Calculated properties

BaCu2GeS4 [No. 152], (10-12) surface plane / r2SCAN+rVV10 / surface energy: 0.70 J/m²
NbMnP [No. 62], (013) surface plane / DFT (r2SCAN) / surface energy: 2.03 J/m²
Ba2Lu2O5 [Ima2], (010) surface / DFT (r2SCAN) / surface energy: 1.09 J/m²
Cd3Zn12CoSe16 [No. 217], (211) surface plane / DFT (r2SCAN) / surface energy: 0.64 J/m²